hexagonal LaPdIn (11-21) surface (space group P-62m)
functional: RPBE
remark: on the LaPd side of (11−21), nearest to La and Pd
E_ads(dissociated N2, adjacent fragments, RPBE): -0.05 eV

cubic PrRhSi (210) surface (space group P213)
functional: RPBE
remark: on (210), nearest to Si
E_ads(dissociated N2, adjacent fragments, RPBE): -1.78 eV